Calculated properties

formula & symmetry & system & theory & remark & result & experiment \\
\hline
Fe3Ge & Pm-3m & -3% uniaxial strain along [111] & DFT (LDA) & - & net magnetic moment 1.36 μB per atom & unstrained Fe3Ge (cubic L1_2 (ε1), Pm-3m): saturation moment per atom 1.65 μB (0 K) \\
Cd$_2$Au$_3$Si & R$\bar{3}$m, No. 166 & - & DFT-HSE06 & without LO-TO splitting & highest zone-center phonon frequency 314 cm⁻¹ & - \\
Cd$_3$Be$_2$Se$_2$Te$_3$ & R3m, No. 160 & - & DFT-r2SCAN & - & mean electron effective mass 0.16 electron masses & - \\
ZrSn$_2$S$_5$Se & P3m1, No. 156 & biaxially strained by +1.6% in the (0001) plane, cell otherwise fixed & sX-LDA & - & theoretical smallest direct gap 1.788 eV; energy relative to the unstrained cell 5.771 meV/atom; mean in-plane stress, positive in tension 2.573 GPa & - \\
GaAlN2 & R3m & +2% biaxial strain in the (0001) plane & DFT-r2SCAN & - & lattice constant a 3.200 Å; lattice constant c 15.26 Å; density 4.592 g/cm³; mean distance to the nearest neighbour 1.917 Å; shortest distance from N to its first shell of neighbours 1.886 Å; longest distance from N to its first shell of neighbours 1.965 Å & - \\
Sr2Zn2In2GaSn3 & C2 & - & N12 & - & formation energy -0.26 eV per atom & - \\
TaFeRh$_2$ & P4/mmm, No. 123 & - & DFT-HSE06 & doubtful & shear modulus (Hill average) 109.1 GPa; Young's modulus (Hill average) 283.7 GPa; elastic constant C11 325.7 GPa; elastic constant C12 164.1 GPa; elastic constant C13 195.7 GPa; elastic constant C33 384.6 GPa & - \\
LaSr$_4$ & R$\bar{3}$m, No. 166 & - & PET-OMAD-S (machine-learned potential) & - & volume 46.1 Å³ per atom & - \\
HfW$_2$C$_2$ & C2/m, No. 12 & - & DFT-r2SCAN & - & density of states within about 0.4 eV of the Fermi level 0.407 states/eV per atom & - \\
CaAl$_2$C$_2$ & P$\bar{3}$m1, No. 164 & - & PET-MAD-S 1.6 (machine-learned potential) & - & shear modulus (Hill average) 106.3 GPa; Young's modulus (Hill average) 248.3 GPa; elastic constant C11 289.8 GPa; elastic constant C12 55.65 GPa; elastic constant C13 51.46 GPa; elastic constant C33 230.5 GPa & - \\
BaCaIr2Ge6 & Amm2 & - & HSEsol+SOC & - & volume 19.8 Å³ per atom & - \\
CIn$_4$Cl$_6$O & R3m, No. 160 & - & r2SCAN+D3(BJ)-ATM & - & theoretical band gap 2.38 eV & - \\
LiInGeF$_6$ & P312, No. 149 & - & DFT-HSE06 & - & formation energy -2.56 eV per atom & - \\
Ca$_2$PtGaO$_6$ & R$\bar{3}$, No. 148 & at 8 gigapascals & rSCAN & - & density of states within about 0.2 eV of the Fermi level 0.500 states/eV per atom & - \\
L12 VPd$_3$ & - & +2.4% isotropic strain within the (111) plane & DFT-r2SCAN & not the ground state; doubtful & net magnetic moment 0.40 μB per atom & - \\
BaPb$_3$S$_4$ & Cmmm, No. 65 & - & DFT-r2SCAN & - & longest distance from Pb to its first shell of neighbours 3.047 Å & - \\